Calculated properties

BEEF-vdW predicts that InAu2Fe (Pmmm) (-1.5% [100] uniaxial strain) has a magnetization M of 0.00 μB/atom.

PET-OMat-S (machine-learned potential) predicts that NiHfSr2O6 (P4/mmm) ((110) in-plane biaxial strain of -0.75%) has an energy relative to the unstrained structure of 1.182 meV per atom and a mean in-plane normal stress in the tension-positive convention of -1.953 GPa.

DFT (PBEsol) predicts that wolframite-type magnesium tungstate (remark: doubtful: two programs disagree under PBEsol) has a harmonic average of the effective mass of holes over crystal directions of 3.856 mₑ.

DFT (PBEsol) predicts that Sn3SSeTe (C2) (C2-type order, 71% pairs of dissimilar atoms) (remark: doubtful: it relaxed to a cell whose proportions differ from the given one's by over 8%) has an E_f of -0.38 eV atom⁻¹.

DFT (PBEsol) gives orthorhombic tridymite (silica) (C222_1) (+2% [100] uniaxial strain, lateral dimensions fixed) a CBM effective mass of 0.56 mₑ. In experiments on SiO2 (amorphous), the electron mass is 0.5 m_e (film, tunnelling effective mass, thermally grown thin oxide, Fowler-Nordheim tunnelling).

r2SCAN meta-GGA gives Ga3In2P5 (Cm) a computed minimum direct band gap of 1.606 eV. Measurements on Ga0.6In0.4P (alloy, F-43m) find an optical gap of 1.85 eV (continuous film 3-3.5 nm thick on GaP(111), ion-implanted and annealed, light absorption edge extrapolation).

r2SCAN meta-GGA gives RuCaC (P4/nmm) a density of states N(E) averaged over approximately EF ± 0.2 eV of 0.421 states/eV per atom.

HISS predicts that ZnPb3Se3Te (Pm) has a computed minimum direct band gap of 1.930 eV.

HSE06 hybrid DFT predicts that Cd3MgTe4 (I-42m) ((110) plane strained biaxially by +1.5%, remaining dimensions unchanged) has a computed minimum direct band gap of 1.774 eV, a harmonic average of the effective mass of holes over crystal directions of 0.304 mₑ, an energy relative to the unstrained structure of 3.752 meV per atom and a mean in-plane normal stress in the tension-positive convention of 1.261 GPa.

MVS gives WVTa2N4 (P3m1) ((0001) in-plane biaxial strain of -1.2%) a density of states N(E) averaged over approximately EF ± 0.2 eV of 0.228 states/eV per atom.

DD-PBE0 predicts that La2Ba2O5 (P4/mmm) has a computed minimum direct band gap of 3.826 eV.

r2SCAN meta-GGA predicts that InAl3NAs3 (Pmm2) has an E_f of -0.52 eV atom⁻¹.